compound, system, theory, remark, "core-level N 1s binding energy (from the vacuum level of the adsorbate-free surface, calibrated to one measured line) [eV]", core-level N 1s binding-energy shift (relative to the substrate's own line) [eV]
bare β-Si3N4(0001), "surface N atom (bonded to 2 Si, and to C of the adsorbate; 0.2 Å below the adsorbate-free surface's top heavy atom) beside reacted acetic acid (split into C2H3O (on N and Si) and OH (on Si)), coverage 0.67 per nm²", HSE06 ΔSCF on r2SCAN+rVV10 geometries, "its lab check passed, but had no case like this; the surface is metastable, as it has a lower form; other products may be lower", 404.87, 2.22